{"formula": "hafnium carbide contact on zinc sulfide (110)", "xc": "r2SCAN with HSE06 band edges", "remark": "this method failed a lab check: a barrier's change between two contacts on one III–V crystal; this method failed a lab check: a barrier's change between two nitrides or other such compounds on Si or Ge", "n-type Schottky barrier [eV]": 1.36, "p-type Schottky barrier [eV]": 2.00}
{"formula": "P-6m2 niobium nitride (10-10)/Fm-3m silver bromide (100)", "xc": "r2SCAN+rVV10 with HSE06 band edges", "remark": "this method failed a lab check: a barrier's change between two metals on one substrate", "n-type Schottky barrier [eV]": 1.36, "p-type Schottky barrier [eV]": 0.584}
{"formula": "Fd-3m NdPt2(110)/P-4m2 InGaP2(112) [zincblende (110)]", "xc": "r2SCAN+rVV10 with HSE06 band edges", "remark": "this method failed a lab check: a barrier's change between two metals on one substrate; 4f levels left out", "n-type Schottky barrier [eV]": 0.889, "p-type Schottky barrier [eV]": 0.892}
{"formula": "Fm-3m zirconium nitride (100)/Fm-3m lithium fluoride (100)", "xc": "r2SCAN+rVV10 with HSE06 band edges", "remark": "this method failed a lab check: a barrier's change between two metals on one substrate", "n-type Schottky barrier [eV]": 4.15, "p-type Schottky barrier [eV]": 7.69}
{"formula": "Fm-3m gold(111)/Pnma lead chloride (001)", "xc": "r2SCAN+rVV10 with HSE06 band edges", "remark": "this method failed a lab check: a barrier's change between two metals on one substrate", "n-type Schottky barrier [eV]": 1.53, "p-type Schottky barrier [eV]": 2.73}
{"formula": "Fm-3m gold(111)/I-42d copper aluminum ditelluride (110), coincidence cell 2", "xc": "r2SCAN+rVV10 with HSE06 band edges", "remark": "this method failed a lab check: a barrier's change between two metals on one substrate", "n-type Schottky barrier [eV]": 1.41, "p-type Schottky barrier [eV]": 0.703}
{"formula": "Fm-3m aluminum(111)/F-43m beryllium sulfide (100), coincidence cell 2", "xc": "r2SCAN+rVV10 with HSE06 band edges", "remark": "this method failed a lab check: a barrier's change between two metals on one substrate", "n-type Schottky barrier [eV]": 1.97, "p-type Schottky barrier [eV]": 2.11}
{"formula": "Pm-3m FeCo(110)/F-43m boron phosphide (110)", "xc": "r2SCAN+rVV10 with HSE06 band edges", "remark": "this method failed a lab check: a barrier's change between two metals on one substrate", "n-type Schottky barrier [eV]": 1.12, "p-type Schottky barrier [eV]": 0.834}